Q: What does r2SCAN give for InPF6(11-26) surface (R-3m) (remark: perhaps lowered by a distortion)?
A: The E_surf is 0.09 J/m^2.

Task: estimate the PBEsol result for La3TiO(100) surface (Pm-3m).
Answer: E_surf 0.93 J/m^2

Task: estimate the r²SCAN+U result for NaSr15Co8Nb8O48(110) surface (F-43m) (without spin polarization).
Answer: E_surf 1.76 J/m^2

Q: What does r²SCAN+rVV10 give for the (100) surface of SrGeN2 (P21/c)?
A: The E_surf is 0.76 J/m^2.

Task: estimate the r²SCAN+rVV10 result for ZrPt(010) surface (Cmcm).
Answer: E_surf 1.99 J/m^2

Q: What does r2SCAN give for Sm2Co5Ga2(11-23) surface (R-3m)?
A: The E_surf is 1.62 J/m^2.

Q: What does r2SCAN give for Y17Bi6ScO36(120) surface (P1) (remark: may be polar)?
A: The E_surf is 1.09 J/m^2.

Task: estimate the r²SCAN+rVV10 result for K2MgTe2(130) surface (Ibam).
Answer: E_surf 0.30 J/m^2

Task: estimate the r2SCAN result for the (201) surface of CaPtSi (P213).
Answer: E_surf 1.23 J/m^2

Q: What does r2SCAN give for olivine-type NaHoGeO4(010) surface (remark: may be polar)?
A: The E_surf is 1.34 J/m^2.

Task: estimate the r2SCAN result for MgCd4O5(110) surface (I-4).
Answer: E_surf 1.24 J/m^2

Q: What does r2SCAN give for pyrochlore gadolinium stannate(331) surface (remark: may be polar)?
A: The E_surf is 1.55 J/m^2.